Computed values

Task: estimate the binary-encounter-Bethe (BEB) theory on G0W0 levels//ωB97X-D3(BJ) result for gaseous MoCl5(NCO) (name: pentachloro(isocyanato)molybdenum) (remark: not checked against measurements).
Answer: rate coefficient for ionization by electron impact (Maxwell–Boltzmann distribution, k_BT_e = 2 eV) 5.1e-16 m³/s, rate coefficient for ionization by electron impact (Maxwell–Boltzmann distribution, k_BT_e = 3 eV) 4.8e-15 m³/s, rate coefficient for ionization by electron impact (Maxwell–Boltzmann distribution, k_BT_e = 5 eV) 3.4e-14 m³/s and rate coefficient for ionization by electron impact (Maxwell–Boltzmann distribution, k_BT_e = 10 eV) 1.8e-13 m³/s

Task: estimate the binary-encounter-Bethe (BEB) theory on G0W0 levels//ωB97X-D3(BJ) result for gaseous Ti(SH) (name: (sulfanyl)titanium) (remark: not checked against measurements).
Answer: rate coefficient for ionization by electron impact (Maxwell–Boltzmann distribution, k_BT_e = 2 eV) 1.3e-15 m³/s, rate coefficient for ionization by electron impact (Maxwell–Boltzmann distribution, k_BT_e = 3 eV) 6.4e-15 m³/s, rate coefficient for ionization by electron impact (Maxwell–Boltzmann distribution, k_BT_e = 5 eV) 2.7e-14 m³/s and rate coefficient for ionization by electron impact (Maxwell–Boltzmann distribution, k_BT_e = 10 eV) 1e-13 m³/s

Q: What does binary-encounter-Bethe (BEB) theory on G0W0 levels//ωB97X-D3(BJ) give for gaseous NbF5(NCMe) (name: (acetonitrile)pentafluoroniobium) (remark: not checked against measurements)?
A: The rate coefficient for ionization by electron impact (Maxwell–Boltzmann distribution, k_BT_e = 2 eV) is 5.9e-17 m³/s, the rate coefficient for ionization by electron impact (Maxwell–Boltzmann distribution, k_BT_e = 3 eV) is 9.3e-16 m³/s, the rate coefficient for ionization by electron impact (Maxwell–Boltzmann distribution, k_BT_e = 5 eV) is 9.9e-15 m³/s and the rate coefficient for ionization by electron impact (Maxwell–Boltzmann distribution, k_BT_e = 10 eV) is 7.4e-14 m³/s.

Task: estimate the binary-encounter-Bethe (BEB) theory on G0W0 levels//ωB97X-D3(BJ) result for gaseous Si(OMe)3(OCH2CF3) (name: trimethoxy(2,2,2-trifluoroethoxy)silane) (remark: not checked against measurements).
Answer: rate coefficient for ionization by electron impact (Maxwell–Boltzmann distribution, k_BT_e = 2 eV) 2.4e-16 m³/s, rate coefficient for ionization by electron impact (Maxwell–Boltzmann distribution, k_BT_e = 3 eV) 2.6e-15 m³/s, rate coefficient for ionization by electron impact (Maxwell–Boltzmann distribution, k_BT_e = 5 eV) 2.1e-14 m³/s and rate coefficient for ionization by electron impact (Maxwell–Boltzmann distribution, k_BT_e = 10 eV) 1.4e-13 m³/s